Calculated properties

r2SCAN+rVV10 predicts that the reaction SiCl2(g) + H* → SiHCl2* (insertion in a surface bond) at a surface Si atom on H-covered Si(001)-2×1, strained by −1.5% in its plane (2.29 nm² cell) has a ZPE contribution to the surface reaction barrier Ea, referenced to the adsorbed reactant of -0.02 eV, a zero-point correction to ETS, with the separated reactants as the zero of energy of -0.01 eV, a ZPE contribution to the adsorption energy of the precursor state before reaction of 0.02 eV and a zero-point energy correction to the reaction energy from the separated reactants to the product of 0.07 eV.

r2SCAN+rVV10 gives the reaction O-H* + MoOCl4 → O-MoOCl3* + HCl (first ligand exchange) on α-cristobalite SiO2(101) with 4.9 single silanols per nm² (1.63 nm² cell) a ZPE contribution to the surface reaction barrier Ea, referenced to the adsorbed reactant of -0.15 eV, a zero-point correction to ETS, with the separated reactants as the zero of energy of -0.12 eV, a ZPE contribution to the adsorption energy of the precursor state before reaction of 0.03 eV and a zero-point energy correction to the reaction energy from the separated reactants to the separated products of -0.13 eV.